Simulation summary

Sc₄SeS₄ in No. 12 by DFT (r2SCAN) → bare intraband plasma frequency ħω_p 3.42 eV, smallest eigenvalue of the unscreened plasma frequency tensor 3.03 eV, energy of the lowest plasmon mode 19.20 eV, fraction of incident sunlight absorbed by an opaque specimen 64 %, luminous transmittance T_lum for a 10 nm thin film 85 %, spectral width of the hyperbolic regime 0.00 eV
Mg₄Pt₂InGe in No. 187 by DFT (r2SCAN) → bare intraband plasma frequency ħω_p 4.59 eV, smallest eigenvalue of the unscreened plasma frequency tensor 1.29 eV, energy of the lowest plasmon mode 13.91 eV, Q_LSP (−ε′/ε″) at 633 nm 0.20, fraction of incident sunlight absorbed by an opaque specimen 44 %, luminous transmittance T_lum for a 10 nm thin film 29 %
Mg₂Pd₄AuBi in No. 166 by DFT (r2SCAN) → bare intraband plasma frequency ħω_p 4.96 eV, smallest eigenvalue of the unscreened plasma frequency tensor 4.02 eV, Q_LSP (−ε′/ε″) at 633 nm 0.39, fraction of incident sunlight absorbed by an opaque specimen 37 %, luminous transmittance T_lum for a 10 nm thin film 34 %, spectral width of the hyperbolic regime 0.00 eV
Nb₂Ni₃Ge in No. 194 by DFT (r2SCAN) → bare intraband plasma frequency ħω_p 3.14 eV, smallest eigenvalue of the unscreened plasma frequency tensor 2.79 eV, energy of the lowest plasmon mode 19.55 eV, Q_LSP (−ε′/ε″) at 633 nm 0.04, fraction of incident sunlight absorbed by an opaque specimen 39 %, luminous transmittance T_lum for a 10 nm thin film 19 %
MgAg2Ga2 in I4/mmm by DFT (r2SCAN) → bare intraband plasma frequency ħω_p 7.67 eV, smallest eigenvalue of the unscreened plasma frequency tensor 5.80 eV, energy of the lowest plasmon mode 11.19 eV, Q_LSP (−ε′/ε″) at 633 nm 0.99, fraction of incident sunlight absorbed by an opaque specimen 21 %, luminous transmittance T_lum for a 10 nm thin film 20 %
YAl₃ in No. 194 by DFT (r2SCAN) → bare intraband plasma frequency ħω_p 4.40 eV, smallest eigenvalue of the unscreened plasma frequency tensor 4.15 eV, energy of the lowest plasmon mode 14.90 eV, fraction of incident sunlight absorbed by an opaque specimen 37 %, luminous transmittance T_lum for a 10 nm thin film 14 %, spectral width of the hyperbolic regime 0.00 eV
YRh₂Si₄ in No. 62 by DFT (r2SCAN) → bare intraband plasma frequency ħω_p 3.36 eV, smallest eigenvalue of the unscreened plasma frequency tensor 1.79 eV, energy of the lowest plasmon mode 19.29 eV, fraction of incident sunlight absorbed by an opaque specimen 50 %, luminous transmittance T_lum for a 10 nm thin film 23 %, spectral width of the hyperbolic regime 0.00 eV
Ag₁₂Zn₃In in No. 123 by DFT (r2SCAN) → bare intraband plasma frequency ħω_p 7.57 eV, smallest eigenvalue of the unscreened plasma frequency tensor 7.04 eV, Q_LSP (−ε′/ε″) at 633 nm 2.4, fraction of incident sunlight absorbed by an opaque specimen 14 %, luminous transmittance T_lum for a 10 nm thin film 38 %, spectral width of the hyperbolic regime 0.00 eV
SrRhPdSn₂ in No. 129 by DFT (r2SCAN) → bare intraband plasma frequency ħω_p 4.42 eV, smallest eigenvalue of the unscreened plasma frequency tensor 3.00 eV, energy of the lowest plasmon mode 11.26 eV, Q_LSP (−ε′/ε″) at 633 nm 0.74, fraction of incident sunlight absorbed by an opaque specimen 34 %, luminous transmittance T_lum for a 10 nm thin film 47 %
V₃WMn₂ in No. 123 by DFT (r2SCAN) → bare intraband plasma frequency ħω_p 3.67 eV, smallest eigenvalue of the unscreened plasma frequency tensor 1.33 eV, energy of the lowest plasmon mode 15.48 eV, fraction of incident sunlight absorbed by an opaque specimen 40 %, luminous transmittance T_lum for a 10 nm thin film 18 %, spectral width of the hyperbolic regime 0.00 eV
Sr2Rh5Zn12 in R-3m by DFT (r2SCAN) → bare intraband plasma frequency ħω_p 2.61 eV, smallest eigenvalue of the unscreened plasma frequency tensor 2.48 eV, energy of the lowest plasmon mode 12.43 eV, Q_LSP (−ε′/ε″) at 633 nm 0.23, fraction of incident sunlight absorbed by an opaque specimen 38 %, luminous transmittance T_lum for a 10 nm thin film 26 %
Ag5Se2F2 in C2/m by DFT (r2SCAN) → bare intraband plasma frequency ħω_p 2.31 eV, smallest eigenvalue of the unscreened plasma frequency tensor 0.90 eV, energy of the lowest plasmon mode 1.48 eV, transparency window width above the plasmon energy 0.00 eV, fraction of incident sunlight absorbed by an opaque specimen 68 %, luminous transmittance T_lum for a 10 nm thin film 69 %
ZrTaN in P4/nmm by DFT (r2SCAN) → bare intraband plasma frequency ħω_p 5.26 eV, smallest eigenvalue of the unscreened plasma frequency tensor 4.57 eV, Q_LSP (−ε′/ε″) at 633 nm 0.31, fraction of incident sunlight absorbed by an opaque specimen 41 %, luminous transmittance T_lum for a 10 nm thin film 31 %, average imaginary part of the interband relative permittivity (800–2500 nm) 27
ReTc₂N in No. 187 by DFT (r2SCAN) → bare intraband plasma frequency ħω_p 5.99 eV, smallest eigenvalue of the unscreened plasma frequency tensor 5.29 eV, energy of the lowest plasmon mode 15.08 eV, fraction of incident sunlight absorbed by an opaque specimen 43 %, luminous transmittance T_lum for a 10 nm thin film 14 %, spectral width of the hyperbolic regime 0.00 eV
NiPdAuIn in No. 216 by DFT (r2SCAN) → bare intraband plasma frequency ħω_p 6.60 eV, Q_LSP (−ε′/ε″) at 633 nm 0.38, fraction of incident sunlight absorbed by an opaque specimen 35 %, luminous transmittance T_lum for a 10 nm thin film 29 %, average imaginary part of the interband relative permittivity (800–2500 nm) 15
NbV₂Rh in No. 40 by DFT (r2SCAN) → bare intraband plasma frequency ħω_p 3.62 eV, smallest eigenvalue of the unscreened plasma frequency tensor 3.52 eV, energy of the lowest plasmon mode 10.72 eV, Q_LSP (−ε′/ε″) at 633 nm 0.26, fraction of incident sunlight absorbed by an opaque specimen 32 %, luminous transmittance T_lum for a 10 nm thin film 12 %